Ag diffusion along the coincidence interface of Cu(111) with Ta-terminated WC-type TaN(0001), matched at 4:3 surface cells, rotated by 30°, TaN strained by -0.6% and -0.6%
functional: PBEsol
remark: the same calculation in r2SCAN missed its lab check; an idealized interface
E$_{m}$ of the substitutional Ag–Cu vacancy pair along [$\bar{1}$01]: 0.71 eV
E$_{m}$ of the substitutional Ag–Cu vacancy pair along [1$\bar{2}$1]: 0.71 eV